First-principles data

Crystal; Space group; System; Theory; Remark; Ionization potential [eV]; experimental value
cubic aluminum nitride(110) surface; F4̄3m, cubic; 7.8 Å thin film; HSE06@PBE; -; 6.36; AlN (P63mc): ionisation energy = 9.5 eV (air-exposed epitaxial film, unchanged after sputter and anneal, synchrotron ARUPS)
InGaMgO₄(112̄0) surface; R3m, rhombohedral; 6.7 Å thin film; r2SCAN; -; 6.35; -
wurtzite zinc selenide(112̄0) surface; P6₃mc, hexagonal; 8.1 Å thin film; r2SCAN+D4; -; 6.13; ZnSe (F-43m): ionisation energy = 6.7 eV (sum of band gap and electron affinity)
alpha-sodium aluminate(112̄0) surface; -; 8.6 Å thin film; r2SCAN; -; 5.22; -
GaAl2P3; P3m1; (11-20) surface, 3.9 Å film; HSE06@PBE; -; 6.38; -
InGaPSb(112̄0) surface; R3m, rhombohedral; 4.2 Å thin film; LDA; -; 5.30; -
GeSiO₄(001) surface; P2/c, monoclinic; 7.0 Å thin film; r2SCAN; -; 7.62; -
gallium antimonide-I(110) surface; -; 17.3 Å thin film; PBEsol; -; 4.46; ionisation energy = 4.76 eV (single crystal, (110) face, photoelectric threshold)
HfSiC₂(112̄0) surface; R3m, rhombohedral; 6.6 Å thin film; PBE; -; 3.79; -
As₂Se₂S; -; ultrathin sheet; LDA; -; 5.30; -
CSi2N4; P21/m; (010) surface, 5.5 Å film; PBEsol; -; 6.05; -
InAlSb2; P3m1; (11-20) surface, 6.8 Å film; PBE; -; 4.95; -
HfSSe; P3m1; sheet, 3 layers; HSE06@PBE; -; 6.15; -
B3 zinc oxide(110) surface; -; 11.3 Å thin film; LDA; -; 6.29; ZnO (P63mc): ionisation energy = 7.4 eV
KYF₄ (potassium yttrium tetrafluoride); -; (112̄0)-oriented film, approximately 8 Å thick, indexed in the ordered unit cell, with Cs on the outermost K sites; PBE; -; 7.36; -
InGaSe2; R3m; sheet, 3 layers; r2SCAN; doubtful; 5.97; -
Tl₂CO(112̄0) surface; P3m1, trigonal; 7.7 Å thin film; PBE; -; 5.01; -
HfZrS₄; C2/m, monoclinic; ultrathin sheet, 1-layer-thick film; PBE+D3(BJ); -; 6.37; -
r-boron nitride; -; ultrathin sheet, 3 ML; PBE0@PBE; doubtful; 6.79; -
anticotunnite sodium sulfide(001) surface; -; 8.3 Å thin film; HSE06@PBE; -; 4.53; -
In₃PAs₂(100) surface; Imm2, orthorhombic; 8.5 Å thin film; PW91; -; 4.95; -
In3AlP4; Cm; (010) surface, 10.3 Å film; PBE; -; 5.33; -
Sn₂Ge₃S₂Te₃(010) surface; Cm, monoclinic; 6.2 Å thin film; PBEsol; -; 4.53; -
BAs; P-6m2; sheet, 3 layers; r2SCAN; -; 5.09; -